Calculated properties

r²SCAN+rVV10 gives monolayer WSe2 under 3% of biaxial tension (remark: a thin slab's edges, which may be those of its other face) a valence band maximum relative to the vacuum level of -5.46 eV and a conduction band minimum relative to the vacuum level of -4.14 eV.